Computed values

[PBEsol] MoNbSi4 [#123]: B_0 = 200 GPa
[PBEsol] Zr3Ti3MgSe2 [P-62m]: B_0 = 123 GPa